Computed values

BaCaWO$_3$F$_4$ [Cc] by CAM-B3LYP (remark: doubtful: it includes the strain energy of another functional's geometry) => energy of mixing from Ba2WO3F4 and Ca2WO3F4 in the Cc structure -15.53 meV/atom
BaCa$_3$W$_2$O$_6$F$_8$ [P1] by PET-OMAD-S (machine-learned potential) (remark: doubtful: the cell and its end members may not have kept one structure) => energy of mixing from Ba2WO3F4 and Ca2WO3F4 in the Cc structure -12.43 meV/atom